Simulation summary

[DFT-r2SCAN] Rb2LiAlF6 [P-3m1], (11-20) surface, 8.8 Å film: surface energy per unit area = 0.36 J/m^2
[HSE12] Mg3Sc3Pd2Au [P-62m], (10-10) surface, 18.7 Å film (remark: doubtful: it includes the strain energy of another functional's geometry): surface energy per unit area = 1.22 J/m^2
[HISS] Mn₂Fe [C2/m, #12], (100) face, 17.3 Å thick film (remark: doubtful: it includes the strain energy of another functional's geometry): surface energy per unit area = 2.90 J/m^2
[r2SCAN+rVV10] Hf₅MoFe₄ [P4/mmm, #123], (110) face, 6.6 Å thick film (remark: doubtful: it includes the strain energy of another functional's geometry): surface energy per unit area = 2.47 J/m^2
[r2SCAN+D4+SOC] ordered Cs₀.₅Rb₀.₅CdP [P-3m1, #164], (11-20) face, 8.8 Å thick film: surface energy per unit area = 0.48 J/m^2
[DFT (LDA)] PbSnSe2 [Cmmm], (100) surface, 10.6 Å film (remark: doubtful: it includes the strain energy of another functional's geometry): surface energy per unit area = 0.51 J/m^2
[r2SCAN+D3(BJ)-ATM] BaAs₃ [P2₁/c, #14], (110) face, 9.9 Å thick film: surface energy per unit area = 0.53 J/m^2
[SG4] ZrNi₂Al₅ [I4/mmm, #139], (100) face, 8.0 Å thick film (remark: doubtful: it includes the strain energy of another functional's geometry): surface energy per unit area = 2.03 J/m^2
[DFT-PBEsol] RbMgAgTe₂ [I-4m2, #119], (100) face, 13.4 Å thick film (remark: doubtful: the cells may differ in a second way, such as a distortion that only some of them made, so their differences needn't come from the stated change): surface energy per unit area = 0.35 J/m^2
[r2SCAN+SOC] AgCuSb [P4/nmm, #129], (100) face, 12.5 Å thick film: surface energy per unit area = 0.70 J/m^2
[MACE-MPA-0 (machine-learned potential)] BaLaBi [I4/mmm, #139], (100) face, 4.9 Å thick film: surface energy per unit area = 0.48 J/m^2
[DFT-PBEsol] CsLiCdO2 [P-1], (010) surface, 11.2 Å film: surface energy per unit area = 0.54 J/m^2